Crystal  Symmetry  Case  Method  Smallest same-k energy difference, up to 5 eV, between the lowest conduction band and the next near the conduction band minimum in HSE06 without spin-orbit interaction [eV]
chalcopyrite ZnSiAs2  I-42d  carriers: electrons  DFT-HSE06  0.19